DFT results

Sr2CuSi3 (Fmmm) | r2SCAN | E$_f$: -0.55 eV/atom
B2 Er2 Na2 O10 Se1 (#14), gap: G0W0, wavelength: 193, period: 100, width: 30, height: 150 | r2SCAN with the gap of G0W0@r2SCAN, with independent particles | thin-film refractive index (n) at λ = 193 nm: 2.03 | film k at 193 nm: 0.28